Simulation summary

We ran PBEsol+D3(BJ) on Pb substituting for Bi in Cs3Bi2Cl9 (P321) (1 in 4) (remark: doubtful: it includes the strain energy of another functional's geometry) and found that its ΔE_sub is 0.8 eV.
When a neutral Pd-site vacancy (V_{Pd}) in rhombohedral Pd3Mg4 (R-3) (28-atom cell, Mg-rich) is calculated with SOGGA, the E_f is 0.3 eV.